Simulation summary

Cl diffusion along the Σ7 (111) twist grain boundary in fcc Cu | GGA-PBEsol (remark: the same calculation in r2SCAN missed its lab check) | migration barrier of the pair of substitutional Cl and a vacancy on Cu sites (along [3-2-1]) 1.27 eV | migration barrier of the pair of substitutional Cl and a vacancy on Cu sites (along [14-5]) 1.27 eV | migration barrier of the Cl interstitial or interstitialcy (along [3-2-1]) 0.64 eV | migration barrier of the Cl interstitial or interstitialcy (along [14-5]) 0.64 eV